With r2SCAN+SOC, we obtain for L10 IrMn (shear strain of +5.4% between the [110] and [001] directions) a density of states within about 0.4 eV of the Fermi level of 1.069 states/eV per atom, a largest spin moment on one atom of 3.414 μB and a largest orbital moment on one atom, in size of 0.091 μB. Calculations on TiRhCu₂Al₈ (P422, tetragonal) with HSE12s yield a density of states within about 0.4 eV of the Fermi level of 0.374 states/eV per atom. With r2SCAN+rVV10, we obtain for MgZrRh (P4/nmm) a density of states within about 0.4 eV of the Fermi level of 0.565 states/eV per atom. Calculations on PdNb2S4Se2 (C2/m) with SCAN+rVV10 yield a density of states within about 0.4 eV of the Fermi level of 0.154 states/eV per atom. With HSE12, we obtain for ZnTe (P6₃/mmc, hexagonal) a density of states within about 0.4 eV of the Fermi level of 0.243 states/eV per atom. With LDA, we obtain for Y₄AsBi₂Sb (Cmmm, orthorhombic) a density of states within about 0.4 eV of the Fermi level of 0.167 states/eV per atom and an energy of mixing from Y4AsSb3 and Y4AsBi3 in the Cmmm structure of 10.64 meV/atom. With optB88-vdW, we obtain for MoSnPt₂Se₈ (P2/m, monoclinic) a density of states within about 0.4 eV of the Fermi level of 0.427 states/eV per atom. Calculations on TaW₄Mo (Pm, monoclinic) with vdW-DF3-opt2 yield a density of states within about 0.4 eV of the Fermi level of 0.442 states/eV per atom. Calculations on Ba₂Sr₃Pt (C2/m, monoclinic) with r2SCAN+SOC yield a density of states within about 0.4 eV of the Fermi level of 0.953 states/eV per atom. With r²SCAN, we obtain for ordered Sn₀.₂₅Si₀.₂₅Ge₀.₅ (Pm, monoclinic) a density of states within about 0.4 eV of the Fermi level of 0.042 states/eV per atom, a highest zone-centre vibration of the computed cell of 383.6 cm⁻¹ and an energy of mixing from SnGe3 and SnSi3 in the R3m structure of 1.205 meV/atom. With PBEsol, we obtain for Fe₃N₂ (I4/mmm, tetragonal) (remark: not the ground state) a density of states within about 0.4 eV of the Fermi level of 1.119 states/eV per atom and a largest spin moment on one atom of 2.065 μB. Calculations on V₂IrRh₅ (I4/mmm, tetragonal) with PBEsol yield a density of states within about 0.4 eV of the Fermi level of 0.719 states/eV per atom, a shear modulus (Hill average) of 188.0 GPa, a Young's modulus (Hill average) of 466.4 GPa, a highest zone-centre vibration of the computed cell of 286.7 cm⁻¹, an energy of mixing from VIr3 and VRh3 in the Pm-3m structure of -4.367 meV/atom and a Poisson's ratio (Hill average) of 0.240. Calculations on ordered Ge₀.₅Si₅.₅C (R3m, rhombohedral) (under uniaxial strain of -0.8% in the [0001] direction) with r²SCAN yield a density of states within about 0.4 eV of the Fermi level of 0.072 states/eV per atom, an energy relative to the unstrained cell of 0.837 meV/atom and a uniaxial stress, positive in tension of -1.954 GPa. With LDA, we obtain for ScCu₂Au₂Sn (Imm2, orthorhombic) a density of states within about 0.4 eV of the Fermi level of 0.511 states/eV per atom. With SCAN, we obtain for Ta₄Rh₃Au (I4/mmm, tetragonal) a density of states within about 0.4 eV of the Fermi level of 0.683 states/eV per atom. Calculations on CoCuSn2 (P-3m1) with r2SCAN+rVV10 yield a density of states within about 0.4 eV of the Fermi level of 0.597 states/eV per atom.